DFT results

## SrLaMnSbO6 in Pc
r2SCAN+U results
field gradient Vzz (Sb): 1.04 ×10²¹ V/m²
field gradient's asymmetry (Sb): 0.91
quadrupole coupling size (Sb): 13.7 MHz
highest NQR line (Sb): 3.68 MHz

## Cs2Mg3Br8 in C2/m, no. 12
r2SCAN+rVV10 results
nearest neighbours (Mg–Br): 2.64 Å
nearest neighbours (Cs–Br): 3.49 Å

## Rb2NaSbCl6 in Fm-3m, no. 225
r2SCAN+rVV10 shifted to the HSE06 gap results
refractive index at long wavelengths: 1.82
electronic permittivity: 3.31
refractive index at 589 nm: 1.88
Abbe number: 19
onset of direct absorption at 1 per μm: 4.09 eV
theoretical onset above band gap: 0.20 eV

## Sc5NiRh4 in P4/mmm, no. 123
r2SCAN meta-GGA results
states at the Fermi level per eV per atom of its element (Sc 3d): 0.31
states at the Fermi level per eV per atom of its element (Ni 3d): 0.59
states at the Fermi level per eV per atom of its element (Rh 4d): 0.29

## Cs2UCl5F in Cm, no. 8
HSE06 hybrid DFT results
sizes of the largest moments within atomic spheres (U): 1.60 μB

## HfCu3 in Pmmn, no. 59
r2SCAN meta-GGA results
formation energy: -0.14 eV/atom

## SrLa2Se4 in I-42d, no. 122
r2SCAN+rVV10 results
shear modulus: 34.2 GPa
Young's modulus: 86.6 GPa
Poisson ratio: 0.27
density: 5.97 g/cm³
hydrostatic bulk modulus: 61.6 GPa
universal anisotropy index: 0.24

## KLiFeBr5 in C2/c, no. 15
r2SCAN+U+rVV10 results
distance to the next valence band of its spin: 0.00 eV

## WIr2Zn2 in Cmmm, no. 65
r2SCAN meta-GGA results
remark: elastically unstable
elastic constant (C44): -55.0 GPa
elastic constant (C55): 93.9 GPa
elastic constant (C66): 109 GPa

## Pd2Au3Sn2 in C2/m, no. 12
r2SCAN meta-GGA results
reflectance (450 nm): 52 %
reflectance (550 nm): 64 %
reflectance (633 nm): 65 %
reflectance (650 nm): 66 %

## Cs4LaAc3S8 in R-3m, no. 166
r2SCAN+rVV10 results
bulk modulus: 39 GPa

## FePd6Cu2 in C2/m, no. 12
r2SCAN meta-GGA results
resistivity times mean free path along worst axis: 17.8 ×10⁻¹⁶ Ω m²
spin polarisation of current: 55 %

## NbAsO4 in Pnna, no. 52
r2SCAN meta-GGA results
nearest neighbours (As–O): 1.81 Å
nearest neighbours (Nb–O): 1.84 Å

## La2Mg4RhAu in Amm2, no. 38
r2SCAN meta-GGA results
colour CIELAB (L*): 81
colour CIELAB (a*): 0.00
colour CIELAB (b*): 1
colour CIELAB (C*): 1

## Cr2V2OF6 in Fd-3m
r2SCAN+U results
electron density of states mass: 1.5 m_e
effective density of conduction states at 300 K: 4.6e+19 per cm³
distance to the next conduction band of its spin: 0.71 eV
distance to the conduction bottom of the other spin: 1.29 eV
hole mass: 38 m_e
hole density of states mass: 19 m_e

## Sc5Ni4Pt in P4/mmm
r2SCAN meta-GGA results
resistivity times mean free path along worst axis: 9.17 ×10⁻¹⁶ Ω m²

## Ba2Sr5Ca6 in Pbam, no. 55
r2SCAN meta-GGA results
field gradient Vzz (Ba): -1.08 ×10²¹ V/m²
field gradient's asymmetry (Ba): 0.93
quadrupole coupling size (Ba): 6.14 MHz
highest NQR line (Ba): 3.48 MHz

## Sr2OsH6 in Fm-3m, no. 225
r2SCAN meta-GGA results
gap slope with pressure: 17.4 meV/GPa
theoretical gap slope with log volume: -0.94 eV
theoretical least direct gap slope with log volume: -1.63 eV
hydrostatic bulk modulus: 54.3 GPa

## Ac2NBr3 in Ibam
HSE06 hybrid DFT results
theoretical least direct gap: 4.22 eV
theoretical band gap with spin-orbit coupling: 4.16 eV
theoretical least direct gap with spin-orbit coupling: 4.16 eV

## Sr2Ir2Al in Immm, no. 71
r2SCAN meta-GGA results
bulk modulus: 85 GPa

## Ac3AuO6 in P2/m, no. 10
r2SCAN shifted to the HSE06 gap results
onset of direct absorption at 1 per μm: 3.65 eV
theoretical onset above band gap: 0.32 eV
onset of direct absorption at 10 per μm: 4.26 eV
direct absorption at 589 nm: 0.00 per μm
efficiency of an ideal solar cell 0.5 μm thick by direct absorption: 0.8 %

## C14H18N2O3S in P-1, no. 2
r2SCAN+rVV10 results
electrons per atom (filled shells, N 2p): 3.5
band centre from the valence band top (filled shells, N 2p): -6.16 eV
electrons per atom (filled shells, S 3p): 4.4
band centre from the valence band top (filled shells, S 3p): -1.23 eV

## Mn2FeIrP2 in Pmc2_1, no. 26
r2SCAN meta-GGA results
electrons per atom (filled shells, Mn 3d): 5.6
band centre from the Fermi level (filled shells, Mn 3d): -3.19 eV
electrons per atom (filled shells, Fe 3d): 7.0
band centre from the Fermi level (filled shells, Fe 3d): -2.35 eV
electrons per atom (filled shells, Ir 5d): 7.9
band centre from the Fermi level (filled shells, Ir 5d): -4.23 eV

## Hf2ZrC3 in P-3m1, no. 164
r2SCAN meta-GGA results
states at the Fermi level: 0.12 per eV per atom